Simulation summary

According to optB88-vdW//rev-vdW-DF2, the reaction N2O* → N2* + O* on Rh(111) precovered with 1.9 (MeCp) per nm² (1.57 nm² cell) (remark: the same calculation in rev-vdW-DF2 missed its lab check on clean surfaces' barriers; the clean surface's cell may differ in width) has a coverage-induced shift of the transition-state energy from its clean-surface value, both relative to the gas phase of -0.38 eV.

At the rev-vdW-DF2 level, CO* → C* + O* at the Si-terminated NiSi2(111) surface covered beforehand by 15.6 Si per square nanometre (1.15 nm² cell) (remark: this method missed its lab check on clean surfaces' barriers; the barrier may be too high, as the path starts above the reactants' lowest state; the surface itself rearranges; it binds differently on the clean surface) shows a coverage-induced shift of the transition-state energy from its clean-surface value, both relative to the gas phase of -0.54 eV.

At the r2SCAN+rVV10//rev-vdW-DF2 level, the surface reaction SiH2I2_ad → SiHI2_ad + H_ad on Si-terminated WSi2(112) (tetragonal phase) in the presence of 6.4 coadsorbed Br per nm² (1.24 nm² cell) (remark: the same calculation in rev-vdW-DF2 missed its lab check on clean surfaces' barriers; the layer has a lower arrangement that the search missed; the surface itself rearranges; the layer rearranges into a higher form than its reference, and a lower one may exist; it binds differently on the clean surface) shows a coverage-induced shift of the transition-state energy from its clean-surface value, both relative to the gas phase of 1.78 eV.

According to RPBE//rev-vdW-DF2, the decomposition of SiCl4* to SiCl3* + Cl* over Co/Si-terminated CoSi(100) in the presence of coadsorbed CO (3.4 nm⁻²) (1.17 nm² cell) (remark: DFT didn't follow the whole path) has a coverage-induced shift of the transition-state energy from its clean-surface value, both relative to the gas phase of -0.14 eV.

According to optB88-vdW//rev-vdW-DF2, the surface reaction AlH(CH3)2* → Al(CH3)2* + H* on aluminum-terminated Al3Ti(110) precovered with 3.6 N(CH3)2/nm² (1.4 nm² cell) (remark: the same calculation in rev-vdW-DF2 missed its lab check on clean surfaces' barriers; the layer rearranges into a higher form than its reference, and a lower one may exist; only an estimate, as no saddle converged; it binds differently on the clean surface) has a coverage-induced shift of the transition-state energy from its clean-surface value, both relative to the gas phase of -0.14 eV.

According to rev-vdW-DF2, the reaction AlH(CH3)2* → Al(CH3)2* + H* on Al/Ni-terminated NiAl(110) precovered with 2.4 (Cp) per nm² (1.64 nm² cell) (remark: this method missed its lab check on clean surfaces' barriers; the layer rearranges into a higher form than its reference, and a lower one may exist; the search may have missed a lower arrangement of the layer; the clean surface's cell may differ in width) has a coverage-induced shift of the transition-state energy from its clean-surface value, both relative to the gas phase of 0.12 eV.

At the RPBE//rev-vdW-DF2 level, the reaction AlH3(N(CH3)3)* → AlH3* + N(CH3)3* on Al-terminated Al3Ta(110) precovered with 15.1 F per nm² (1.4 nm² cell) (remark: the layer has a lower arrangement that the search missed; the surface itself rearranges; counts from the reactant's rearranged layer; the top may be too high, as its layer is in a higher form than the reactant's; the search may have missed a lower arrangement of the layer; may include a further rebuilding of the surface; only an estimate, as no saddle converged; it binds differently on the clean surface) shows a coverage-induced shift of the transition-state energy from its clean-surface value, both relative to the gas phase of 0.50 eV.

At the optB88-vdW//rev-vdW-DF2 level, (CH3)2NNH2* dissociation into N(CH3)2* and NH2* on F-precovered Mo(110) (10.7 F/nm²) (1.12 nm² cell) (remark: the same calculation in rev-vdW-DF2 missed its lab check on clean surfaces' barriers; the layer has a lower arrangement that the search missed; the layer rearranges into a higher form than its reference, and a lower one may exist) shows a coverage-induced shift of the transition-state energy from its clean-surface value, both relative to the gas phase of -0.06 eV.